DFT results

Task: estimate the DFT (r2SCAN) result for an O atom (bonded to 1 In and 2 Zn; to 2 In and 1 Zn without the defect; 2.15 Å from the defect) at an O vacancy (charge +2; the missing O was bonded to 2 In and 1 Zn; nearest metals Zn at 2.0 Å, In at 2.5 Å, In at 2.6 Å, Zn at 2.8 Å and Zn at 3.0 Å) in a-InGaZnO4 (cooling rate 270 K/ps) (remark: not checked against measurements; a learned potential made the glass; includes a lasting rearrangement of the glass; without the cell's charged background, about 0.2 eV higher per unit of positive charge; with the core hole its sign may differ).
Answer: initial-state O 1s binding-energy shift (relative to its element's mean in the defect-free film) -0.39 eV and initial-state O 1s binding-energy shift (relative to the same atom without the defect) -0.26 eV

Q: What does DFT (r2SCAN) give for an O atom (bonded to 3 In; 2.07 Å from the defect) at interstitial H (charge +1; as a hydroxyl; nearest metals In at 2.6 Å, In at 2.7 Å, Zn at 2.9 Å, In at 2.9 Å and In at 3.1 Å) in amorphous In-Ga-Zn oxide (In:Ga:Zn = 3:1:1) (remark: not checked against measurements; a learned potential made the glass; without the cell's charged background, about 0.2 eV higher per unit of positive charge; with the core hole its sign may differ)?
A: The initial-state O 1s binding-energy shift (relative to its element's mean in the defect-free film) is 0.23 eV and the initial-state O 1s binding-energy shift (relative to the same atom without the defect) is 0.20 eV.

Q: What does DFT (r2SCAN) give for an O atom (bonded to 2 Ga and 1 Zn; 3.61 Å from the defect) at interstitial H (charge -1; as H on metal; nearest metals Ga at 1.5 Å, Zn at 2.6 Å, Ga at 3.0 Å, Ga at 3.0 Å and Ga at 3.1 Å) in amorphous In-Ga-Zn oxide (In:Ga:Zn = 1:3:2) (remark: not checked against measurements; a learned potential made the glass; usually not the lowest form at this charge; without the cell's charged background, about 0.2 eV higher per unit of positive charge; with the core hole its sign may differ)?
A: The initial-state O 1s binding-energy shift (relative to its element's mean in the defect-free film) is 0.19 eV and the initial-state O 1s binding-energy shift (relative to the same atom without the defect) is -0.05 eV.

Task: estimate the DFT (r2SCAN) result for an O atom (bonded to 3 In and 1 Zn; 2.66 Å from the defect) at an O vacancy (charge +2; the missing O was bonded to 2 In and 1 Zn; nearest metals Zn at 2.1 Å, In at 2.2 Å, In at 2.3 Å, In at 3.3 Å and Zn at 3.5 Å) in amorphous In-Ga-Zn oxide (In:Ga:Zn = 2:1:3) (remark: not checked against measurements; a learned potential made the glass; without the cell's charged background, about 0.2 eV higher per unit of positive charge; with the core hole its sign may differ).
Answer: initial-state O 1s binding-energy shift (relative to its element's mean in the defect-free film) 0.57 eV and initial-state O 1s binding-energy shift (relative to the same atom without the defect) 0.56 eV

Task: estimate the DFT (r2SCAN) result for an O atom (bonded to 4 In; 3.55 Å from the defect) at interstitial H (charge +1; as a hydroxyl; nearest metals Ga at 2.4 Å, In at 2.5 Å, Ga at 2.5 Å, In at 2.5 Å and In at 2.6 Å) in amorphous oxide of In and Ga in the atomic ratio 3:1 (remark: not checked against measurements; a learned potential made the glass; the structure isn't a minimum in HSE06; without the cell's charged background, about 0.2 eV higher per unit of positive charge; with the core hole its sign may differ).
Answer: initial-state O 1s binding-energy shift (relative to its element's mean in the defect-free film) 0.29 eV and initial-state O 1s binding-energy shift (relative to the same atom without the defect) 0.10 eV

Q: What does DFT (r2SCAN) give for an O atom (bonded to 3 In; to 2 In and 1 Zn without the defect; 2.57 Å from the defect) at interstitial H (charge -1; as H on metal; nearest metals Zn at 1.6 Å, In at 2.1 Å, Zn at 2.6 Å, Zn at 2.7 Å and Zn at 3.1 Å) in non-crystalline In–Ga–Zn oxide with [In]:[Ga]:[Zn] = 3:1:2 (remark: not checked against measurements; a learned potential made the glass; usually not the lowest form at this charge; without the cell's charged background, about 0.2 eV higher per unit of positive charge; with the core hole its sign may differ)?
A: The initial-state O 1s binding-energy shift (relative to its element's mean in the defect-free film) is -0.57 eV and the initial-state O 1s binding-energy shift (relative to the same atom without the defect) is -0.69 eV.

Task: estimate the DFT (r2SCAN) result for an O atom (bonded to 3 Ga; 3.77 Å from the defect) at interstitial H (charge -1; as a hydroxyl; nearest metals Ga at 2.5 Å, Ga at 2.5 Å, Zn at 2.6 Å, Zn at 2.7 Å and Ga at 3.1 Å) in amorphous oxide of Ga and Zn in the atomic ratio 2:1 (remark: not checked against measurements; a learned potential made the glass; metals trap two of the electrons, and in HSE06 such forms are almost never as stable as charge +1; includes a lasting rearrangement of the glass; without the cell's charged background, about 0.2 eV higher per unit of positive charge; with the core hole its sign may differ).
Answer: initial-state O 1s binding-energy shift (relative to its element's mean in the defect-free film) 0.14 eV and initial-state O 1s binding-energy shift (relative to the same atom without the defect) -0.08 eV

Task: estimate the DFT (r2SCAN) result for an O atom (bonded to 3 In; to 3 In and 1 Zn without the defect; 3.98 Å from the defect) at interstitial H (charge -1; as a hydroxyl; nearest metals Zn at 2.5 Å, In at 2.7 Å, Zn at 2.7 Å, In at 3.0 Å and Ga at 3.1 Å) in non-crystalline In–Ga–Zn oxide with [In]:[Ga]:[Zn] = 2:2:1 (remark: not checked against measurements; a learned potential made the glass; metals trap two of the electrons, and in HSE06 such forms are almost never as stable as charge +1; without the cell's charged background, about 0.2 eV higher per unit of positive charge; with the core hole its sign may differ).
Answer: initial-state O 1s binding-energy shift (relative to its element's mean in the defect-free film) 0.06 eV and initial-state O 1s binding-energy shift (relative to the same atom without the defect) 0.12 eV